## Mg2Hg3Zn2Te7 (space group R3m), -0.75% biaxial strain in the (10-10) plane
WC results
theoretical smallest direct gap: 0.306 eV

## tetragonal Cr1 O8 Rb3 (space group I-42m, no. 121), lattice parameters set to K3CrO8 values
DFT-PBEsol results
mean distance to the nearest neighbour: 1.781 Å
mean distance from the Rb site to its first shell of neighbours: 2.882 Å

## monoclinic Nb2 S7 Ta2 Te1 (space group Pm, no. 6), lattice parameters set to Nb2Re2S7Te values
DFT-r2SCAN results
density of states within about 0.4 eV of the Fermi level: 0.591 states/eV per atom

## tetragonal In1 Ni2 Sn3 (space group P4_2/mcm, no. 132)
DFT-r2SCAN results
density of states within about 0.4 eV of the Fermi level: 0.339 states/eV per atom
energy relative to the Pn-3m order: 5.863 meV/atom